Task: estimate the ωB97X-D3(BJ) result for the homogeneous gas-phase silylation step BBr$_3$ + SiHCl$_3$ → BBr$_2$SiCl$_3$ + HBr.
Answer: S(products) − S(reactants) at 298 K and 1 bar -6.9 J/(mol K) and ZPE contribution to the enthalpy of reaction -6.6 kJ/mol

Task: estimate the ωB97X-D3(BJ) result for the gas-phase abstraction step [Ir(EtCp)(CO)2] + CH$_3$ → [Ir(cyclo[C(CH$_2$CH$_2$)CHCHCHCH])(CO)$_2$] + CH$_4$.
Answer: S(products) − S(reactants) at 298 K and 1 bar -1.0 J/(mol K) and ZPE contribution to the enthalpy of reaction 0.0 kJ/mol

Q: What does ωB97X-D3(BJ) give for the gas-phase abstraction Nb((CH3)3CN)(N(CH3)2)3 + OH → Nb(CH3C(CH2)(CH3)N)(N(CH3)2)3 + H2O?
A: The S(products) − S(reactants) at 298 K and 1 bar is 32.2 J/(mol K) and the ZPE contribution to the enthalpy of reaction is -5.9 kJ/mol.

Task: estimate the ωB97X-D3(BJ) result for the protolytic ligand substitution of In(CH$_3$)$_3$(g) with HN(CH$_3$)$_2$(g) that produces In(N(CH$_3$)$_2$)(CH$_3$)$_2$(g) and releases CH$_4$(g).
Answer: S(products) − S(reactants) at 298 K and 1 bar -44.3 J/(mol K) and ZPE contribution to the enthalpy of reaction -2.4 kJ/mol

Q: What does ωB97X-D3(BJ) give for the gas-phase proton-transfer reaction SnH$_3$Cl + H$_2$ → SnH$_4$ + HCl?
A: The S(products) − S(reactants) at 298 K and 1 bar is 8.9 J/(mol K) and the ZPE contribution to the enthalpy of reaction is 3.7 kJ/mol.

Q: What does ωB97X-D3(BJ) give for the insertion reaction IrH(CO)$_4$ + SiF$_2$ → Ir(SiHF$_2$)(CO)$_4$ in the gas phase?
A: The S(products) − S(reactants) at 298 K and 1 bar is -164.9 J/(mol K) and the ZPE contribution to the enthalpy of reaction is 7.8 kJ/mol.

Task: estimate the ωB97X-D3(BJ) result for the gas-phase ligand exchange GaHF2 + SiH4 → GaH2F + SiH3F.
Answer: S(products) − S(reactants) at 298 K and 1 bar 9.3 J/(mol K) and ZPE contribution to the enthalpy of reaction 0.9 kJ/mol

Q: What does ωB97X-D3(BJ) give for the gas-phase proton-transfer reaction W(CH$_3$)$_4$(OH)$_2$ + H$_2$O → W(CH$_3$)$_3$(OH)$_3$ + CH$_4$?
A: The S(products) − S(reactants) at 298 K and 1 bar is -6.9 J/(mol K) and the ZPE contribution to the enthalpy of reaction is 1.8 kJ/mol.

Q: What does ωB97X-D3(BJ) give for the gas-phase proton-transfer reaction MoCl$_2$I$_3$ + HI → MoClI$_4$ + HCl?
A: The S(products) − S(reactants) at 298 K and 1 bar is -16.2 J/(mol K) and the ZPE contribution to the enthalpy of reaction is 1.9 kJ/mol.

Task: estimate the ωB97X-D3(BJ) (ωB97X-V for some structures) result for the gas-phase reaction MoOF4 + Si(OCH3)(OSiH3)3 → Mo(OSi(OSiH3)3)(CH3O)F4 (second reactant: a molecular model of a methoxy group; surface modeled: silica).
Answer: S(products) − S(reactants) at 298 K and 1 bar -186.4 J/(mol K) and ZPE contribution to the enthalpy of reaction 3.3 kJ/mol

Q: What does ωB97X-D3(BJ) give for the bimolecular gas-phase exchange RuOF$_4$ + Al(CH$_3$)$_2$Cl → RuOClF$_3$ + Al(CH$_3$)$_2$F?
A: The S(products) − S(reactants) at 298 K and 1 bar is 13.3 J/(mol K) and the ZPE contribution to the enthalpy of reaction is -0.6 kJ/mol.

Task: estimate the ωB97X-D3(BJ) result for the gas-phase reaction HfCl4 + Si(NH2)(OSiH3)3 → Hf(NH2)Cl3 + SiCl(OSiH3)3 (second reactant: a molecular model of an amino group on oxide; surface modeled: silicon oxynitride) (remark: the pair has a much lower bound form, so the molecule may stay on the site instead).
Answer: S(products) − S(reactants) at 298 K and 1 bar 38.8 J/(mol K)

Q: What does ωB97X-D3(BJ) give for the bimolecular gas-phase exchange WH$_2$Cl$_4$ + BH$_3$ → WH$_3$Cl$_3$ + BH$_2$Cl?
A: The S(products) − S(reactants) at 298 K and 1 bar is 11.5 J/(mol K) and the ZPE contribution to the enthalpy of reaction is 5.6 kJ/mol.

Q: What does ωB97X-D3(BJ) give for the gas-phase protolysis Rh(EtCp)(chd) + CH3OH → Rh(CH3O)(chd) + EtCpH (EtCpH: 1-ethylcyclopentadiene, chd: 1,3-cyclohexadiene)?
A: The S(products) − S(reactants) at 298 K and 1 bar is 34.6 J/(mol K) and the ZPE contribution to the enthalpy of reaction is -3.4 kJ/mol.

Task: estimate the ωB97X-D3(BJ) result for the gas-phase ligand exchange Sc(Me-amd)Cp2 + SiH3N(CH3)2 → Sc(N(CH3)2)Cp2 + SiH3N(C(CH3)(NCH3))(CH3) (Me-amd: N,N'-dimethylacetamidinate).
Answer: S(products) − S(reactants) at 298 K and 1 bar -23.0 J/(mol K) and ZPE contribution to the enthalpy of reaction 4.3 kJ/mol

Q: What does ωB97X-D3(BJ) give for the gas-phase reaction CoCp(CO)2 + Si(OCH3)(OSiH3)3 → Co(CH3O)(CO)2 + Si(OSiH3)3(cyclo[CHCHCHCHCH]) (second reactant: a molecular model of a methoxy group; surface modeled: silica)?
A: The S(products) − S(reactants) at 298 K and 1 bar is 27.3 J/(mol K) and the ZPE contribution to the enthalpy of reaction is -11.6 kJ/mol.

Task: estimate the ωB97X-D3(BJ) result for the gas-phase protolysis WCl6 + HN(CH3)2 → W(N(CH3)2)Cl5 + HCl.
Answer: S(products) − S(reactants) at 298 K and 1 bar -6.5 J/(mol K)

Task: estimate the ωB97X-D3(BJ) result for the bimolecular gas-phase exchange TaI$_5$ + TiCl$_4$ → TaClI$_4$ + TiCl$_3$I.
Answer: S(products) − S(reactants) at 298 K and 1 bar 19.8 J/(mol K) and ZPE contribution to the enthalpy of reaction 0.1 kJ/mol

Q: What does ωB97X-D3(BJ) give for the bimolecular gas-phase exchange In(CH$_3$)$_2$F + Al(CH$_3$)$_3$ → In(CH$_3$)$_3$ + Al(CH$_3$)$_2$F?
A: The S(products) − S(reactants) at 298 K and 1 bar is 13.3 J/(mol K) and the ZPE contribution to the enthalpy of reaction is 0.2 kJ/mol.

Q: What does ωB97X-D3(BJ) give for the reaction CoCl$_2$ + CH$_3$CH(CH$_3$)OH → Co(CH$_3$CH(CH$_3$)O)Cl + HCl in the gas phase?
A: The S(products) − S(reactants) at 298 K and 1 bar is -6.0 J/(mol K) and the ZPE contribution to the enthalpy of reaction is -11.6 kJ/mol.

Q: What does ωB97X-D3(BJ) give for the insertion reaction VCl$_4$ + SiF$_2$ → V(SiClF$_2$)Cl$_3$ in the gas phase?
A: The S(products) − S(reactants) at 298 K and 1 bar is -148.6 J/(mol K) and the ZPE contribution to the enthalpy of reaction is 6.5 kJ/mol.

Task: estimate the ωB97X-D3(BJ) result for the gas-phase ligand exchange Ni(acac)2 + Si2H6 → NiH(acac) + CH3C(O)CHC(CH3)OSiH2SiH3 (acac: acetylacetonate) (remark: a ground state's spin is unsure).
Answer: S(products) − S(reactants) at 298 K and 1 bar 26.9 J/(mol K) and ZPE contribution to the enthalpy of reaction -0.6 kJ/mol

Q: What does ωB97X-D3(BJ) give for the gas-phase ligand exchange MoHCp(CO)3 + Al(CH3)3 → MoH(CH3)(CO)3 + Al(CH3)2Cp?
A: The S(products) − S(reactants) at 298 K and 1 bar is 27.9 J/(mol K) and the ZPE contribution to the enthalpy of reaction is -7.3 kJ/mol.

Q: What does ωB97X-D3(BJ) give for the gas-phase ligand exchange Al(CH$_3$)F$_2$ + Al(CH$_3$)$_3$ → 2 Al(CH$_3$)$_2$F?
A: The S(products) − S(reactants) at 298 K and 1 bar is 18.6 J/(mol K) and the ZPE contribution to the enthalpy of reaction is -0.1 kJ/mol.